Computed values

| Crystal | Space group | System | Functional | Mean electron effective mass [m_e] |
|---|---|---|---|---|
| ordered GaAs0.5P0.5 | Cm | -2% uniaxial strain along [001] | revPBE+D3 | 0.16 |